We ran HSE06 on Sr6RhPt in No. 163 and found that its electronic density of states near the Fermi level (within about 0.4 eV) is 0.524 states/eV per atom. When Ta6VFe in I4/mmm is calculated with r²SCAN, the electronic density of states near the Fermi level (within about 0.4 eV) is 0.980 states/eV per atom. When a neutral Ti monovacancy in TiTaNi2Si2 in No. 38 (simulation box of 24 atoms) is calculated with HSE06, the electronic density of states near the Fermi level (within about 0.4 eV) is 0.474 states/eV per atom. When an Ag substitutional on Pd (site 2 of 2) in D022 TaPd3 (1 out of 27) is calculated with r²SCAN, the electronic density of states near the Fermi level (within about 0.4 eV) is 0.376 states/eV per atom. When an Al substitutional on Ge in K4Au7Ge2 in No. 166 (1 out of 4) is calculated with BLYP, the electronic density of states near the Fermi level (within about 0.4 eV) is 0.240 states/eV per atom. When a neutral Rh-on-Sb antisite (site 2 of 3) in Sr2Rh3AgSb4 in P-4m2 (30-atom cell) is calculated with HSE06, the electronic density of states near the Fermi level (within about 0.4 eV) is 0.469 states/eV per atom. When a Zn substitutional on Mg in MgScCo4B4 in No. 123 (1 out of 4) is calculated with r2SCAN+rVV10, the electronic density of states near the Fermi level (within about 0.4 eV) is 0.371 states/eV per atom. When NbSe2 in No. 194 is calculated with r2SCAN+D3(BJ), the electronic density of states near the Fermi level (within about 0.4 eV) is 0.596 states/eV per atom.